Computed values

r²SCAN predicts that the W-N pair (W_Mo–N_S) in 2H-molybdenum disulphide (2H polytype, at the measured lattice, charge -1, Cs symmetry, atom: the defect's N, with 1 W and 2 Mo as neighbours) has an on-site IFC along the stiffest principal axis (rest of the lattice fixed) of 17.4 eV/Å², an intermediate principal value of the onsite force-constant tensor Φii (all other atoms clamped) of 15.4 eV/Å² and a self-force constant along the softest principal axis with the rest of the lattice frozen of 14.6 eV/Å².
r²SCAN gives the vacancy-Be pair (Vac_O–Be_Ga) in β-gallium(III) oxide (charge -1, at a 6-fold site of Ga and a 3-fold site of O, C1 but nearly Cs symmetry, atom: the defect's Be, with 3 O as neighbours) an on-site IFC along the stiffest principal axis (rest of the lattice fixed) of 20.4 eV/Å², an intermediate principal value of the onsite force-constant tensor Φii (all other atoms clamped) of 18.9 eV/Å² and a self-force constant along the softest principal axis with the rest of the lattice frozen of 5.67 eV/Å².
r²SCAN predicts that the Si-Si pair (Si_Hf–Si_Hf) in HZO (Pc, no. 7) (polar orthorhombic phase, Hf and Zr in alternate (001) planes, charge 0, C1 symmetry, atom: the defect's Si with the longer distance to its nearest O, with 5 O as neighbours) has an on-site IFC along the stiffest principal axis (rest of the lattice fixed) of 28.3 eV/Å², an intermediate principal value of the onsite force-constant tensor Φii (all other atoms clamped) of 25.1 eV/Å² and a self-force constant along the softest principal axis with the rest of the lattice frozen of 17.6 eV/Å².
r²SCAN gives Al on Ge's site next to P on Ge's site in alpha-quartz GeO2 (P3121) (charge 0, C1 symmetry, atom: the defect's P, with 4 O as neighbours) an on-site IFC along the stiffest principal axis (rest of the lattice fixed) of 74.6 eV/Å², an intermediate principal value of the onsite force-constant tensor Φii (all other atoms clamped) of 57.9 eV/Å² and a self-force constant along the softest principal axis with the rest of the lattice frozen of 55.9 eV/Å².
r²SCAN gives the N-Al pair (N_O–Al_La) in A-lanthana (charge +2, at a 4-fold site of O, C1 symmetry, atom: the defect's Al, with 3 O and 1 N as neighbours) an on-site IFC along the stiffest principal axis (rest of the lattice fixed) of 29.5 eV/Å², an intermediate principal value of the onsite force-constant tensor Φii (all other atoms clamped) of 22.4 eV/Å² and a self-force constant along the softest principal axis with the rest of the lattice frozen of 19.3 eV/Å².
r²SCAN predicts that the Zr-Si pair (Zr_Hf–Si_Hf) in hafnia (Pca21, no. 29) (charge 0, C1 symmetry, atom: the defect's Si, with 5 O as neighbours) has an on-site IFC along the stiffest principal axis (rest of the lattice fixed) of 25.2 eV/Å², an intermediate principal value of the onsite force-constant tensor Φii (all other atoms clamped) of 21.8 eV/Å² and a self-force constant along the softest principal axis with the rest of the lattice frozen of 15.8 eV/Å².
r²SCAN gives the Si-C pair (Si_Zr–C_O) in baddeleyite (zirconium dioxide) (charge +3, at a 3-fold site of O, C1 symmetry, atom: the defect's C, with 2 O, 1 Si and 1 Zr as neighbours) an on-site IFC along the stiffest principal axis (rest of the lattice fixed) of 49.1 eV/Å², an intermediate principal value of the onsite force-constant tensor Φii (all other atoms clamped) of 36.8 eV/Å² and a self-force constant along the softest principal axis with the rest of the lattice frozen of 14.2 eV/Å².
r²SCAN gives the F-Be pair (F_i–Be_Ga) in gallium(III) nitride (charge -1, Cs symmetry, atom: the defect's F, with 1 Be, 3 N and 4 Ga as neighbours) an on-site IFC along the stiffest principal axis (rest of the lattice fixed) of 21.6 eV/Å², an intermediate principal value of the onsite force-constant tensor Φii (all other atoms clamped) of 6.22 eV/Å² and a self-force constant along the softest principal axis with the rest of the lattice frozen of 5.29 eV/Å².
r²SCAN gives the H-Si pair (H_i–Si_Y) in cubic yttria (charge +2, C1 symmetry, atom: the defect's Si, with 4 O as neighbours) an on-site IFC along the stiffest principal axis (rest of the lattice fixed) of 37.3 eV/Å², an intermediate principal value of the onsite force-constant tensor Φii (all other atoms clamped) of 35.6 eV/Å² and a self-force constant along the softest principal axis with the rest of the lattice frozen of 32.0 eV/Å².
r²SCAN predicts that the vacancy-Be pair (Vac_Sb–Be_Ga) in gallium antimonide (charge 0, Cs symmetry, atom: the defect's Be, with 3 Sb as neighbours) has an on-site IFC along the stiffest principal axis (rest of the lattice fixed) of 8.34 eV/Å², an intermediate principal value of the onsite force-constant tensor Φii (all other atoms clamped) of 8.31 eV/Å² and a self-force constant along the softest principal axis with the rest of the lattice frozen of 2.09 eV/Å².
r²SCAN predicts that the Cl-B pair (Cl_C–B_Si) in 4H-silicon carbide (4H polytype, charge +1, C1 symmetry, atom: the defect's B, with 3 C as neighbours) has an on-site IFC along the stiffest principal axis (rest of the lattice fixed) of 22.4 eV/Å², an intermediate principal value of the onsite force-constant tensor Φii (all other atoms clamped) of 21.4 eV/Å² and a self-force constant along the softest principal axis with the rest of the lattice frozen of 12.7 eV/Å².
r²SCAN predicts that Si on In's site next to a vacancy of P in zinc-blende InP (F-43m) (charge +1, Cs symmetry, atom: the defect's Si, with 3 P as neighbours) has an on-site IFC along the stiffest principal axis (rest of the lattice fixed) of 11.8 eV/Å², an intermediate principal value of the onsite force-constant tensor Φii (all other atoms clamped) of 11.8 eV/Å² and a self-force constant along the softest principal axis with the rest of the lattice frozen of 4.52 eV/Å².
r²SCAN gives a vacancy of Zn next to interstitial H in zinc-blende ZnSe (F-43m) (charge -1, C3v symmetry, atom: the defect's H, with 1 Se as neighbours) an on-site IFC along the stiffest principal axis (rest of the lattice fixed) of 18.8 eV/Å², an intermediate principal value of the onsite force-constant tensor Φii (all other atoms clamped) of 0.85 eV/Å², a self-force constant along the softest principal axis with the rest of the lattice frozen of 0.85 eV/Å² and an EZP(H) − EZP(D) in the harmonic approximation of 58 meV.
r²SCAN predicts that the N-F pair (N_O–F_O) in zinc(II) oxide (charge +1, Cs symmetry, atom: the defect's N, with 4 Zn as neighbours) has an on-site IFC along the stiffest principal axis (rest of the lattice fixed) of 18.6 eV/Å², an intermediate principal value of the onsite force-constant tensor Φii (all other atoms clamped) of 13.2 eV/Å² and a self-force constant along the softest principal axis with the rest of the lattice frozen of 9.55 eV/Å².
r²SCAN predicts that the Be-B pair (Be_Al–B_Al) in aluminum nitride (charge 0, C1 symmetry, atom: the defect's B, with 4 N as neighbours) has an on-site IFC along the stiffest principal axis (rest of the lattice fixed) of 19.6 eV/Å², an intermediate principal value of the onsite force-constant tensor Φii (all other atoms clamped) of 16.5 eV/Å² and a self-force constant along the softest principal axis with the rest of the lattice frozen of 12.6 eV/Å².
r²SCAN gives the O-O pair (O_i–O_i) in corundum (aluminum oxide) (charge +2, C1 symmetry, atom: the defect's O with the longer distance to its nearest O, with 1 O and 2 Al as neighbours) an on-site IFC along the stiffest principal axis (rest of the lattice fixed) of 40.8 eV/Å², an intermediate principal value of the onsite force-constant tensor Φii (all other atoms clamped) of 28.8 eV/Å² and a self-force constant along the softest principal axis with the rest of the lattice frozen of 8.26 eV/Å².
r²SCAN predicts that As on Ge's site next to P on Ge's site in diamond-cubic Ge (Fd-3m) (at the measured lattice, charge 0, C3v symmetry, atom: the defect's P, with 3 Ge as neighbours) has an on-site IFC along the stiffest principal axis (rest of the lattice fixed) of 14.0 eV/Å², an intermediate principal value of the onsite force-constant tensor Φii (all other atoms clamped) of 14.0 eV/Å² and a self-force constant along the softest principal axis with the rest of the lattice frozen of 1.62 eV/Å².